First-principles data

Crystal, Symmetry, System, Theory, Remark, Result
rutile titania, -, "cobalt atom occupying a titanium lattice site (CoTi), spin magnetic moments of 1 and 2 μB in charge states 0 and -1, respectively, metastable in charge state -1", DD-r2SCAN, "the same atoms are lower as another defect; a lower electronic state was found; depends on the cell's size; the host also self-traps holes; such barriers missed their lab check, and real ones can be far lower", classical capture barrier from the configuration-coordinate curves (hole capture at charge -1) 0.00 eV; Marcus capture barrier (hole capture at charge -1) 0.01 eV
single Nb adatom at an A step (with a square microfacet) of Pd(111), -, -, transition-state theory on RPBE with PBEsol's prefactor, "the same calculation in r2SCAN+rVV10 missed its lab check on barriers; the adatom is metastable, as it's lower once it enters or rearranges the surface; the program warned about an electronic state; the slab's magnetism may be an artefact; the prefactor is assumed, and may be tenfold off", rate per path of hopping on the terrace (25 °C) 7.7e+10 s⁻¹; rate per path of hopping on the terrace (100 °C) 1.7e+11 s⁻¹
amorphous In-Ga-Zn-O (In:Ga:Zn = 2:1:3), -, "Zn atom (bonded to 5 O at 1.94 to 2.30 Å), sample 4, generated by quenching, no defect introduced", HSE06 on r2SCAN geometries, such values missed their lab check; a learned potential made the glass, quadrupole coupling C_Q of ⁶⁷Zn -20.0 MHz
"(-111)-oriented monoclinic HfO2 with a hydroxylated surface holding 2.3 terminal OH, 2.3 bridged OH and 2.3 H2O per square nanometre", -, "C atom (in C4F5; bonded to C and F, and to O of the surface) of reacted hexafluorobutadiene (split into F (on Hf) and C4F5 (on O)), adsorbed at an areal density of 0.76/nm²", PBEsol ΔSCF on r2SCAN+rVV10 geometries, not checked against measurements; other products may be lower, core-level C 1s binding-energy shift (relative to C bonded to 2 F and C in gaseous C4F6) -2.92 eV
otherwise clean Si(001)-2×1 with one Sb atom at the nearest like top-layer site not bonded to the site, -, "reaction Cl* + H* → HCl(g) (recombinative desorption) at neighbouring atoms of two dimers in one row (Si-Cl and Si-H), 2.36 nm² supercell", HSE06-D3(BJ)//r2SCAN+rVV10, not checked against measurements, reaction energy (to the separated products) 2.77 eV
bare AlN (10-10) substrate, -, "F atom (in C4F3; bonded to C; F-C 1.34 Å; one of 2 alike) of reacted hexafluorobutadiene (split into 3 × F (on Al) and C4F3 (on Al and N)), adsorbed at an areal density of 1.08/nm²", r2SCAN ΔSCF on r2SCAN+rVV10 geometries, not checked against measurements; other products may be lower, "core-level F 1s binding-energy shift (relative to F bonded to C in gaseous C4F6, a weighted mean over 6 such atoms) -3.25 eV; initial-state part of the F 1s shift (relative to F bonded to C in gaseous C4F6, a weighted mean over 6 such atoms) -1.60 eV; final-state (screening) part of the F 1s shift (relative to F bonded to C in gaseous C4F6, a weighted mean over 6 such atoms) -1.65 eV"
MgZn3Se4, P-43m, "interstitial Cr, an ordered alloy", r2SCAN with HSE06 band edges, a lower state may be missing; a further charge may be stable, highest stable charge 2 e; lowest stable charge 0.00 e
a-In-Ga-O (cation ratio In:Ga = 3:1), -, "O atom (bonded to 3 In; 3.71 Å from the defect) at interstitial H (charge -1; as H on metal; nearest metals In at 1.8 Å, Ga at 2.1 Å, In at 2.7 Å, In at 2.9 Å and In at 3.3 Å)", r²SCAN, such values missed their lab check; a learned potential made the glass; usually not the lowest form at this charge, quadrupole coupling C_Q of ¹⁷O 4.47 MHz; field-gradient asymmetry η 0.66
added nitrogen atom in amorphous Ta75Si25, -, "one cell, ground-state site, nearest neighbors Ta at 2.09, 2.11, 2.17, 2.18, 2.26 and 2.26 Å, without ZPE correction", RPBE on rescaled r2SCAN geometries, not checked against measurements; a learned potential made the glass, "solution energy at the most stable site (per atom, from N2 gas) -2.23 eV"
a-In-Zn-O (cation ratio In:Zn = 1:5), -, "Zn atom (bonded to 4 O; 3.22 Å from the defect) at interstitial H (charge -1; as H on metal; nearest metals Zn at 1.7 Å, In at 1.9 Å, Zn at 2.7 Å, Zn at 2.8 Å and Zn at 3.0 Å)", LAK on r2SCAN geometries, such values missed their lab check; a learned potential made the glass; usually not the lowest form at this charge; includes a lasting rearrangement of the glass, quadrupole coupling C_Q of ⁶⁷Zn 22.4 MHz
H diffusion along the coincidence interface of Mo(110) with Ru(0001), -, "matched at 15:16 surface cells, rotated by 24.7°, Ru strained by 3% and 0.9%", RPBE, the same calculation in r2SCAN missed its lab check; an idealized interface, energy of the substitutional H above the most stable state of H there 1.31 eV; energy of the interstitial H above the most stable state of H there 0.00 eV
Al(CH3)3* dissociation into Al(CH3)2* and CH3* on Cl-precovered Mo(110) (5.3 Cl/nm²), -, supercell area of 1.12 nm², harmonic transition-state theory on rev-vdW-DF2, "this method missed its lab check on clean surfaces' barriers; the layer rearranges into a higher form than its reference, and a lower one may exist; may be too fast, as any rise to the separated fragments isn't counted", "log10 of the reaction probability per collision from the gas (300 °C, if the layer doesn't block it) 0.0"
siloxane-reconstructed bare α-quartz SiO2(0001) after addition of HF at 4.9 nm⁻², -, "recoil ejection of SiF2 from the surface, center-of-mass impulse on SiF2 along the outward normal, with its Si atom 1.34 Å below the highest atom and 2 Si-O bonds to the substrate, cell area 1.44 nm², T = 0 K", r2SCAN molecular dynamics, "not checked against measurements; may be off, as the trajectory didn't conserve energy well", outward kinetic energy left to the SiF2O once it has escaped (estimated after a recoil of 17.77 eV) 0.22 eV
amorphous In-Ga-Zn-O (In:Ga:Zn = 4:1:1), -, "O atom (bonded to 3 In; to 4 In without the defect; 3.24 Å from the defect) at an O vacancy with one H 3.5 Å away (charge -1; as H on metal; the missing O was bonded to 2 In and 1 Ga; the metals nearest to the vacant site are In at 1.7 Å, In at 1.8 Å, In at 2.1 Å, In at 3.0 Å and In at 3.6 Å)", HSE06 on r2SCAN geometries, "such values missed their lab check; a learned potential made the glass; it may ionize in a larger cell; metals trap two of the electrons, and in HSE06 such forms are almost never as stable as charge +1", quadrupole coupling C_Q of ¹⁷O 4.68 MHz
titanium, No. 194, "suspended 1.07 nm diameter [0001]-oriented nanowire, 24 atoms in one repeat length", RPBE on rescaled r2SCAN geometries, functionals differ widely on its moments, largest atomic magnetic moment 0.00 μB
amorphous In-Ga-Zn-O (In:Ga:Zn = 5:1:6), -, "In atom (bonded to 5 O and 1 H; to 5 O without the defect; 1.90 Å from the defect) at interstitial H (charge -1; as H on metal; nearest metals In at 1.8 Å, In at 1.9 Å, In at 2.8 Å, Ga at 3.1 Å and In at 3.5 Å)", r²SCAN, "such values missed their lab check, which had only other elements; a learned potential made the glass; usually not the lowest form at this charge; includes a lasting rearrangement of the glass", quadrupole coupling C_Q of ¹¹⁵In -269 MHz; field-gradient asymmetry η 0.31